DFT results

[r2SCAN+rVV10] amorphous SiO2 with 4.1 OH per nm², carrying the product of O-H* + Ru(dmpd)2 → O-Ru(dmpd)* + Hdmpd, reaction Ru(dmpd)* + H2 → RuH* + Hdmpd, surface cell area 1.45 nm² (remark: one patch of a glass that a learned potential made; the precursor's own reaction is doubtful; the slab has a lower form): H-C distance at the transition state (a bond that the reaction forms) = 1.70 Å, Ru-H distance at the transition state (a bond that the reaction forms) = 1.62 Å, H-H distance at the transition state (a bond that the reaction breaks) = 1.56 Å, Ru-C distance at the transition state (a bond that the reaction breaks, shortest of 5) = 2.05 Å, Ru-C distance at the transition state (a bond that the reaction breaks, longest of 5) = 2.28 Å, lower bound on the transition state's imaginary frequency = 539 cm-1